We ran r2SCAN on V$_4$Sr$_4$O$_{11}$ in C2, no. 5 and found that its atomic volume is 12.9 Å³ per atom.

We ran the study of doping limits (r2SCAN+rVV10, against HSE06's band edges) on Al$_2$GeSe in I$\bar{4}$2d, no. 122 and found that its n-type doping limit below the CBM is 0.24 eV, its lowest Fermi level attainable by p-type doping, referenced to the VBM is 0.36 eV and its larger of the doping-limit offsets E$_C$ − E$_{lim}$(n) and E$_{lim}$(p) − E$_V$ is 0.36 eV.

When Sn$_8$MnHg$_7$Ag$_{16}$Se$_8$S$_{24}$ in Cm, no. 8 is calculated with HSE06, the computed band gap is 0.87 eV.

We ran r2SCAN on Be$_3$K$_4$O$_5$ in C2/c, no. 15 and found that its shear modulus μ is 27 GPa and its E-modulus is 70 GPa.

When orthorhombic TiCaO$_3$ (100) in Pnma, no. 62 is calculated with r2SCAN, the surface energy is 1.13 J m-2.

We ran r2SCAN on the (110) surface of Zr7Pd3 in P4/mmm and found that its surface energy is 1.78 J m-2.

We ran HSE06 on CuPt-ordered GaAlAs2 in R3m and found that its computed E$_g$ (direct) is 1.77 eV.

We ran r2SCAN+rVV10 on Bi$_4$O$_9$B$_2$ in P2$_1$/c, no. 14 and found that its formation energy per atom is -1.82 eV/atom.

When CuNa$_3$O$_2$ in P4$_2$/mnm, no. 136 is calculated with r2SCAN, the formation energy per atom is -1.24 eV/atom.

We ran r2SCAN on tetragonal spinel Mn$_2$CoO$_4$ and found that its shear modulus μ is 63 GPa and its E-modulus is 166 GPa.

When BiLa$_3$O$_6$ in I2$_1$3, no. 199 is calculated with HSE06, the computed band gap is 3.80 eV.

When dilute-limit Se incorporation in V$_3$Ta$_2$C$_4$ in C2/m, no. 12 is calculated with r2SCAN, the solution energy of Se on the C site is 2.03 eV, the ΔH$_{sol}$(Se on C site) at saturation is 3.61 eV and the Se_C defect relaxation volume ΔV$_{rel}$ is 12.6 Å³.

When TlBS$_2$ in R$\bar{3}$m, no. 166 is calculated with r2SCAN+rVV10, the formation energy per atom is -0.56 eV/atom.

We ran r2SCAN on L10 AuAg in P4/mmm, no. 123 and found that its crystallographic density D$_x$ is 14.58 g/cm3, its cohesive energy per atom is 3.22 eV/atom and its DOS at the Fermi level is 0.261 per eV per atom.

When alpha-V$_2$Zn$_3$O$_8$ is calculated with r2SCAN, the depth of the hole polaron level is 0.55 eV and the STH binding energy is 0.047 eV.

When Ru$_5$Zr$_4$Y in R$\bar{3}$m, no. 166 is calculated with r2SCAN, the net magnetic moment μ is 0.00 μ_B/atom.

When RhPt$_{31}$S$_{32}$ (110) in Immm, no. 71 is calculated with r2SCAN (remark: may be polar), the surface energy is 1.16 J m-2.

We ran HSE06 on Mg$_2$La$_2$GeO$_7$ in P$\bar{4}$2$_1$m, no. 113 and found that its computed E$_g$ (direct) is 5.39 eV and its computed band-gap energy (incl. SOC) is 5.35 eV.

We ran r2SCAN on GdBaCl$_5$ in C2/c, no. 15 (remark: the magnetic order is undecided) and found that its net magnetic moment μ is 1.00 μ_B/atom.

When YCo2Si2 in I4/mmm is calculated with r2SCAN, the crystallographic density D$_x$ is 6.05 g/cm3, the E$_{hull}$ (compound itself excluded from the hull) is -96 meV/atom, the cohesive energy per atom is 5.34 eV/atom and the DOS at the Fermi level is 0.42 per eV per atom.

When SnCo$_4$Mn$_3$ in I4/mmm, no. 139 is calculated with r2SCAN, the bulk modulus K is 187 GPa.

When the (111) surface of Nd2SiP in Cmcm is calculated with the study of adsorption in HSE06 (starting from r2SCAN's structures), the DFT-HSE06 adsorption energy of atomic oxygen is -1.64 eV, the DFT-HSE06 adsorption energy of atomic sulfur is -2.24 eV and the E$_{ads}$(O) − E$_{ads}$(S) (HSE06) is 0.603 eV.

When Al$_3$PdLu$_3$Ge$_2$ in P$\bar{6}$2m, no. 189 is calculated with r2SCAN+rVV10, the crystallographic density D$_x$ is 8.55 g/cm3, the E$_{hull}$ (compound itself excluded from the hull) is -48 meV/atom, the cohesive energy per atom is 5.03 eV/atom and the DOS at the Fermi level is 0.33 per eV per atom.

We ran r2SCAN on YRuSi in P4/nmm and found that its formation energy per atom is -0.89 eV/atom.